Calculated properties

optB88-vdW on rev-vdW-DF2 geometries predicts that an ordered monolayer of the carboxylic acid C7H6O2 (R-COOH → RCOO* + ½ H2, R = phenyl) on unmodified tantalum (110) (remark: this kind of calculation missed its lab check; at one density or more, a carboxylate has bent over, and binds through its carbon too) has a surface density that minimises the energy per adsorbed molecule (3.72, 4.35 and 5.21 compared) of 3.72 molecules/nm².